With DFT-r2SCAN, we obtain for Al3BP4 in P6_3mc, hexagonal an energy of formation of -0.5 eV/atom.
Calculations on spinel In2MgSe4 with PET-OMat-S (machine-learned potential) yield an energy of formation of -0.7 eV/atom.
With BEEF-vdW, we obtain for GaZrHf in P6_3/mmc, hexagonal an energy of formation of -0.4 eV/atom.
Calculations on PtZr6Sb2 in P-62m, hexagonal with SevenNet-l3i5 (machine-learned potential) yield an energy of formation of -0.7 eV/atom.
Calculations on Na2Rb4PAs in P-6m2, hexagonal with DFT-r2SCAN yield an energy of formation of -0.4 eV/atom.
Calculations on In3TlH4O4 in P1, triclinic with HSE06+D3(BJ) yield an energy of formation of -0.6 eV/atom.
Calculations on Nb3V in P4/mmm, tetragonal with DFT-HSE06 yield an energy of formation of 0.1 eV/atom.
With DFT-HSE06, we obtain for SnHg2GeAs4 in I-4, tetragonal an energy of formation of -0.1 eV/atom.